DFT results

Q: What does HSEsol give for La replacing Ba (La_Ba) in BaCd2 in No. 74 (sublattice concentration 1/8)?
A: The density of states within about 0.4 eV of the Fermi energy is 0.659 states/eV per atom.

Q: What does r2SCAN meta-GGA give for a neutral S vacancy (site 4 of 4) in W2MoVS8 in Imm2 (24-atom cell)?
A: The density of states within about 0.4 eV of the Fermi energy is 0.220 states/eV per atom, the spin polarization ratio near the Fermi energy is -9.60 %, the net magnetic moment of the simulation cell (spin only) is 1.306 Bohr magnetons and the largest on-site spin moment is 0.773 Bohr magnetons.